AuAgSiSe<sub>3</sub> (P2<sub>1</sub>/c); r²SCAN's bands fitted to HSE06's (with spin-orbit coupling); band gap of the bands used, in HSE06 with spin-orbit coupling 1.92 eV
PbSe (lead monoselenide) (Cmcm); rev-vdW-DF2; formation energy -0.5 eV per atom; vs experiment: PbSe (Fm-3m): formation enthalpy = -102.9 kJ/mol, or -0.5332 eV/atom (298 K)